DFT results

Formula  Case  Functional  Remark  Result
MoO<sub>2</sub>Cl<sub>2</sub> adsorbed on O-precovered Mo(110) with 6.2 O atoms per nm²  in-plane cell area 1.12 nm²  r2SCAN+rVV10//rev-vdW-DF2  the same calculation in rev-vdW-DF2 missed its lab check on clean surfaces; the layer rearranges into a higher form than its reference, and a lower one may exist; an adsorbed state may be short-lived; it may split as it lands  E<sub>ad</sub> (negative = bound) -4.43 eV; adsorption energy relative to that on the clean surface (positive = destabilized) 1.14 eV
SiHMe3 adsorbed on amorphous SiO2 with 4.1 OH per nm²  molecular adsorption, coverage 0.69 nm⁻²  RPBE-D3//r2SCAN+rVV10  the same calculation in r2SCAN+rVV10 missed its lab check; one small patch, and a learned potential made the glass; the surface is metastable, as it has a lower form  energy of adsorption, negative when adsorption is favorable -0.67 eV
SiMe3(OH) adsorbed on hydroxylated anatase TiO2(001), with 4.7 terminal OH per nm²  molecular adsorption, coverage 0.78 nm⁻²  rev-vdW-DF2//r2SCAN+rVV10  not checked against measurements; the real surface's reconstruction is left out  energy of adsorption, negative when adsorption is favorable -0.90 eV
H<sub>2</sub>O on the bare p(2×2)-reconstructed Ge(100) surface with buckled dimers  molecular adsorption, coverage 0.78 nm⁻²  ωB97M-V//r2SCAN+rVV10  the same calculation in r2SCAN+rVV10 missed its lab check  energy of adsorption, negative when adsorption is favorable -0.69 eV
Cr(CO)<sub>6</sub> adsorbed on the fluorinated m-HfO<sub>2</sub>(-111) surface with a surface F density of 18.3 nm⁻²  molecular adsorption, coverage 0.76 nm⁻²  ωB97M-V//r2SCAN+rVV10  not checked against measurements; the surface is metastable, as it has a lower form; a bond of the surface opens  energy of adsorption, negative when adsorption is favorable -0.69 eV
1,5-cyclooctadiene adsorbed on hydroxylated α-Al2O3(0001), with 15.3 bridging OH per nm²  molecular adsorption, coverage 0.73 nm⁻²  rev-vdW-DF2//r2SCAN+rVV10  not checked against measurements  energy of adsorption, negative when adsorption is favorable -0.67 eV
OH adsorbed on Si(100)-(2×1), with one OH and one H on each dimer, and every OH on the same side of the row  coverage 0.85 per nm², intact  HSE06-D3//r2SCAN+rVV10  not checked against measurements; at best metastable, as a reacted form is lower in r2SCAN+rVV10; a bond of the surface opens  energy of adsorption, negative when adsorption is favorable -2.61 eV
cyclic adsorbate cyclo[CH(CH<sub>2</sub>CH<sub>3</sub>)CH<sub>2</sub>CH<sub>2</sub>CH<sub>2</sub>CH<sub>2</sub>] on a Rh(111) slab  -  optB88-vdW//rev-vdW-DF2  the same calculation in rev-vdW-DF2 missed its lab check  E<sub>ad</sub> (negative = bound) -1.00 eV; ΔE<sub>f</sub> [CH<sub>4</sub>(g)/H<sub>2</sub>(g) reference] 3.65 eV